Computed values

Task: estimate the HSE06 result for Nb on Sn's site in Ba6SnNb4O18 [R-3m].
Answer: (0/+) charge transition level above the VBM 3.82 eV, donor ionization energy (0/+) 0.95 eV, acceptor ionization energy (-/0) 3.95 eV and (-/0) charge transition level below the CBM 0.82 eV